## atomic F coadsorbed with 7.9 preadsorbed O atoms per nm² on Ru(0001), surface cell area 1.02 nm²
RPBE//rev-vdW-DF2 results
remark: the same calculation in rev-vdW-DF2 missed its lab check on clean surfaces
chemisorption or physisorption energy (negative if bound): -3.32 eV
change in adsorbate binding energy from the clean surface (positive = weakened, negative = strengthened): 0.41 eV